Calculated properties

Q: What does RPBE give for the (11-1) surface of Ni4B3 (C2/c)?
A: The C adsorption energy (RPBE) is 2.50 eV, the O adsorption energy (RPBE) is -0.28 eV and the ΔE_C* − ΔE_O* (RPBE) is 2.78 eV.

Task: estimate the VASP (PBEsol with hybrid band edges) result for SnS–SnSe mixed crystal with 50% SnSe and Na impurities at a density of 10^19.6 cm⁻³ (growth conditions: 625 °C, anion share 0.7).
Answer: log₁₀ of the free-hole density n_h in cm⁻³ 19.63, log₁₀ of the charge carried by compensating defects in e per cm³ 15.61, log₁₀ of the solubility C_sol in cm⁻³ 20.28 and chemical-potential supersaturation -0.277 eV

Task: estimate the r²SCAN result for Ta2CTe2 (P-3m1).
Answer: ΔE_f -0.54 eV per atom

Q: What does r²SCAN give for the (101) surface of Hf2Ge (I4/mcm)?
A: The specific surface energy is 2.12 J m⁻².

Q: What does r²SCAN+D4 give for NbO2I (P21/m)?
A: The magnetic moment per atom is 0.00 Bohr magnetons per atom.

Task: estimate the r²SCAN result for GdCoGa2 (Cmmm).
Answer: density 8.10 g/cm^3, ΔE vs. competing phases 50 meV atom⁻¹, cohesive energy of the solid 4.11 eV per atom and DOS(E_F) 0.56 per eV per atom

Q: What does r²SCAN+rVV10 give for Th2Ni2I (P-6m2)?
A: The fraction of the Wulff shape covered by the predominant {hkl} family is 42 % and the particle elongation (Gibbs–Wulff construction) is 1.

Task: estimate the r²SCAN, against HSE06's band edges result for interstitial H in CuAlTe2 (Pmc21).
Answer: donor ionization energy ΔE_D from the conduction band edge 1.31 eV, interstitial hydrogen acceptor energy E_A − E_V 0.39 eV and ionization energy of the deepest defect level, measured from the nearer band edge 0.39 eV

Q: What does r²SCAN+rVV10 give for the (011) surface of ZrAsTe (Immm)?
A: The specific surface energy is 0.51 J m⁻².

Task: estimate the RPBE result for the (001) surface of TiV2Ru5Ge2 (P4/nmm) (remark: on the VGe side of (001), nearest to V).
Answer: RPBE dissociative adsorption energy of N2 (adjacent fragments) 0.36 eV

Q: What does r²SCAN+rVV10 give for the (10-3) surface of Y2CuO2I3 (P21/m) (remark: may be polar)?
A: The specific surface energy is 0.50 J m⁻².

Task: estimate the HSE result for marcasite FeTe2 (Pnnm).
Answer: calculated smallest valence-to-conduction band separation at the same k-point 1.45 eV